| crystal | case | theory | remark | gas insertion energy E_ins (w.r.t. the free gas, negative for binding) [eV] |
|---|---|---|---|---|
| borophosphosilicate glass (Si₂₈B₆P₄O₇₅, B:P:Si = 3:2:14) | one H2O molecule, most stable site in a single supercell, center 2.32 Å from the nearest unperturbed host atom, shortest guest–host distance d(H–O) = 1.54 Å | rev-vdW-DF2 on r²SCAN+rVV10 geometries | not checked against measurements; the glass is a bond-switching model | -0.95 |
| amorphous carbon-doped silicon oxide (SiCOH) with a methyl/Si molar ratio of unity (represented by Si₂₂C₂₂O₃₃H₆₆) | one Xe atom, most stable site in a single supercell, center 2.66 Å from the nearest unperturbed host atom, shortest guest–host distance d(Xe–H) = 2.84 Å | rev-vdW-DF2 on r²SCAN+rVV10 geometries | not checked against measurements; the glass is a bond-switching model | -0.08 |